Q: What does MS2 give for lead germanide (PbGe4) (R3m)?
A: The atomic volume is 26.3 Å³/atom.

Q: What does PET-OMat-S (machine-learned potential) give for In2SeBr4 (I4/mmm)?
A: The atomic volume is 36.4 Å³/atom.

Task: estimate the SG4 result for barium calcium selenide (BaCaSe2) (P63/mmc).
Answer: atomic volume 29.6 Å³/atom

Q: What does PBEsol give for In4NAs2Bi (I-4)?
A: The atomic volume is 26.3 Å³/atom.

Task: estimate the PBEsol result for NiAgCu3 intermetallic (Imm2) ((001) in-plane biaxial strain of -3%).
Answer: atomic volume 12.0 Å³/atom

Task: estimate the SG4 result for TaNb2Mn3Co3Ga3 (Imm2).
Answer: atomic volume 12.7 Å³/atom

Q: What does LDA give for Te2Se (R3m) ((0001) in-plane biaxial strain of -3%)?
A: The atomic volume is 28.4 Å³/atom.

Task: estimate the MACE-MPA-0 (machine-learned potential) result for AuGaTe2 (I-42d).
Answer: atomic volume 31.2 Å³/atom

Task: estimate the HSE06 result for Ba2O2Te (C2/m).
Answer: atomic volume 26.2 Å³/atom

Q: What does optPBE-vdW give for In2BNP2 (Cm) (uniaxial strain ε = -2.25% along [001])?
A: The atomic volume is 17.5 Å³/atom.

Q: What does PBEsol give for copper aluminum indium selenide (Cu2AlInSe4) (I-4)?
A: The atomic volume is 22.6 Å³/atom.

Task: estimate the HSE12s result for MoIr3Al2 (P4/mmm).
Answer: atomic volume 13.6 Å³/atom